We ran PET-OMat-S (machine-learned potential) on Hf3Co3Ni3In2Ga [Imm2, no. 44] and found that its bulk elastic modulus is 148 GPa. We ran PET-OMAD-S (machine-learned potential) on LaGe [Pnma] and found that its bulk elastic modulus is 62 GPa. When La2TaNbO8 [Cm, no. 8] is calculated with DFT-PBEsol, the bulk elastic modulus is 131 GPa. When Hf2InB2 [Cmmm, no. 65] is calculated with DFT-PBEsol, the bulk elastic modulus is 125 GPa. When SrCaBiSbO6 [R3, no. 146] is calculated with SevenNet-0 (machine-learned potential), the bulk elastic modulus is 117 GPa. We ran Stillinger-Weber (force field) on CdZn3Te3Se [Pmm2, no. 25] and found that its bulk elastic modulus is 59 GPa. When PdMgSn [F-43m] is calculated with DFT-PBEsol, the bulk elastic modulus is 86 GPa. We ran DFT-PBEsol on Hf2CoCuGe2 [P3m1, no. 156] and found that its bulk elastic modulus is 159 GPa. We ran MACE-MPA-0 (machine-learned potential) on Ti3Se [Cmcm, no. 63] and found that its bulk elastic modulus is 139 GPa. We ran MACE-MPA-0 (machine-learned potential) on Cs3ClBr2 [P-3m1, no. 164] and found that its bulk elastic modulus is 11 GPa. When ordered Mg0.5Hg0.5S [P3m1, no. 156] is calculated with SevenNet-0 (machine-learned potential), the bulk elastic modulus is 50 GPa. We ran DFT-PBEsol on TiTa5C6 [P-3m1] and found that its bulk elastic modulus is 329 GPa. We ran PET-OMat-S (machine-learned potential) on MgSeO4 [Pmn2_1, no. 31] and found that its bulk elastic modulus is 63 GPa. We ran PET-OMat-S (machine-learned potential) on RbGaAsH [P3m1, no. 156] and found that its bulk elastic modulus is 30 GPa. When Ca3MgCdAl [I4/mmm, no. 139] is calculated with PET-MAD-S 1.6 (machine-learned potential), the bulk elastic modulus is 31 GPa. We ran BLYP+D3 on Rb2Cs2OBr2 [I4/mmm] and found that its bulk elastic modulus is 18 GPa. When Zr2NbCo2 [Immm, no. 71] is calculated with DFT-HSE06, the bulk elastic modulus is 164 GPa. When SrAlSiP3 [P21] is calculated with DFT-PBEsol, the bulk elastic modulus is 66 GPa. When Cs2TiI2Br4 [I4/mmm, no. 139] is calculated with PET-OMAD-S+D3(BJ) (machine-learned potential), the bulk elastic modulus is 17 GPa. When NbMo4Pt2Rh [P-4m2, no. 115] is calculated with DFT-PBEsol, the bulk elastic modulus is 266 GPa. We ran DFT-PBEsol on Nb2Ru [I4/mmm, no. 139] and found that its bulk elastic modulus is 233 GPa. When Zn2GeSiN4 [I-4, no. 82] is calculated with PET-MAD-S 1.6 (machine-learned potential), the bulk elastic modulus is 192 GPa. We ran MACE-MPA-0 (machine-learned potential) on ScZn3AlO6 [R3m, no. 160] and found that its bulk elastic modulus is 158 GPa. We ran SevenNet-0 (machine-learned potential) on MoRu3Co2 [P-6m2, no. 187] and found that its bulk elastic modulus is 249 GPa. When ZrRuCoSi2 [I-4m2, no. 119] is calculated with DFT-PBEsol, the bulk elastic modulus is 201 GPa. When Ga2Al2PBi3 [Amm2, no. 38] is calculated with PET-OMat-S (machine-learned potential), the bulk elastic modulus is 43 GPa. When YCuSe2 [C2/m, no. 12] is calculated with DFT-PBEsol, the bulk elastic modulus is 57 GPa. When LaMnAs [P4/nmm, no. 129] is calculated with HSE06+D3(BJ) (remark: doubtful), the bulk elastic modulus is 78 GPa. When WTiS2Se2 [P-6m2, no. 187] is calculated with GFN1-xTB (tight binding), the bulk elastic modulus is 53 GPa. We ran DFT-HSE06 on V3P [Pm-3n, no. 223] and found that its bulk elastic modulus is 238 GPa. We ran SevenNet-0 (machine-learned potential) on V2NbFe [Fm-3m, no. 225] and found that its bulk elastic modulus is 209 GPa. When CsKSe [R-3m] is calculated with PET-OMat-S (machine-learned potential), the bulk elastic modulus is 12 GPa.